Formula & Symmetry & System & Functional & Result \\
\hline
ZnBe₂Te₃ & Cc & Cu on the Be site (CuBe) & the study of a defect (r2SCAN, against HSE06's band edges) & defect formation energy for a midgap Fermi level, minimized over the allowed atomic chemical potentials -0.30 eV \\
Sn₃O₄F₄ & C2/c & F interstitial (Fᵢ) & the study of a defect (r2SCAN+rVV10, against HSE06's band edges) & defect formation energy for a midgap Fermi level, minimized over the allowed atomic chemical potentials 2.79 eV; interstitial formation energy at mid-gap (elemental reference) 0.36 eV \\
CF-type CaAl₂O₄ & - & F interstitial defect (Fᵢ) & the study of a defect (r2SCAN, against HSE06's band edges) & defect formation energy for a midgap Fermi level, minimized over the allowed atomic chemical potentials 4.92 eV; formation energy of interstitial F at mid-gap, referenced to elemental F 1.10 eV \\
Ti₃O₃N₂ & C2/m & Al on the Ti site (AlTi) & the study of a defect (r2SCAN, against HSE06's band edges) & defect formation energy for a midgap Fermi level, minimized over the allowed atomic chemical potentials 1.61 eV \\
BaSr₃Te₂Se₂ & R3̄m & Rb on the Sr site (RbSr) & the study of a defect (r2SCAN, against HSE06's band edges, with one trapped carrier's self-interaction removed) & defect formation energy for a midgap Fermi level, minimized over the allowed atomic chemical potentials 0.31 eV \\
Bi₄Si₃O₁₂ & I4̄3d & O vacancy (VO) & the study of a defect (r2SCAN, against HSE06's band edges) & defect formation energy for a midgap Fermi level, minimized over the allowed atomic chemical potentials 2.58 eV \\
HgBe₃Te₄ & P4̄m2 & H interstitial defect (Hᵢ) & the study of a defect (r2SCAN+rVV10, against HSE06's band edges) & defect formation energy for a midgap Fermi level, minimized over the allowed atomic chemical potentials 1.54 eV \\
Ba₄Sn₃O₁₀ & Cmce & K on the Ba site (KBa) & the study of a defect (r2SCAN, against HSE06's band edges, with one trapped carrier's self-interaction removed) & defect formation energy for a midgap Fermi level, minimized over the allowed atomic chemical potentials -0.15 eV \\